AlAu7 in Fm-3m, No. 225 by PBEsol+D3(BJ)-ATM => volume 16.4 Å3/atom
Al2GaIn5Sb8 in Cm, No. 8 by PBEsol => shortest Ga–neighbor distance in the first coordination shell 2.897 Å, distance from Ga to its farthest first-shell neighbor 3.301 Å
AlCu3Pt4 in I4/mmm, No. 139 by OFR2 => volume 13.5 Å3/atom
CdAg2SiS2Se2 in C2, No. 5, uniaxial [010] strain of +1.6% by r²SCAN+D3(BJ) => direction-averaged hole mass mh (harmonic mean) 1.070 m_e
Sn4AgAuPd2 in P-3m1, No. 164 by MACE-MPA-0 (machine-learned potential) => C44 26.90 GPa, VRH Poisson's ratio 0.383, aggregate compressional wave velocity VP 3.248 km/s, polycrystalline transverse sound velocity 1.413 km/s, θD from the mean sound velocity 168.9 K
AuAgB2S4 in I-4, No. 82 by PET-MAD-S 1.6 (machine-learned potential) => volume 16.0 Å3/atom
NiTa2Si2 in P4/mbm, No. 127 by PBEsol => E_f -0.50 eV atom⁻¹
vanadium(IV) carbide in Cmcm, No. 63 by AM05 => computed bandgap 0.00 eV; vs measured: VC (NaCl type, Fm-3m): band gap = 0 eV (a metal, no gap)
Pt6CrV in P4/mmm, No. 123 by SevenNet-l3i5 (machine-learned potential) => lowest Γ-point phonon frequency excluding acoustic modes (imaginary reported as negative) 71.57 cm^-1
ordered Cd0.4Zn0.6Se in I-4m2, No. 119, biaxial ε∥ = +1.2%, (001) plane by HSE06 => electron effective mass m* 0.12 m_e
TiVPtS6 in Cm by PBEsol+DMFT => maximum PM-phase persistent d-shell moment 0.883 μ_B, maximum equal-time d-shell moment 1.909 μ_B, quasiparticle mass enhancement 1.832
SnPb4Se3Te2 in I4mm, No. 107 by PET-OMAD-S (machine-learned potential) => volume 30.1 Å3/atom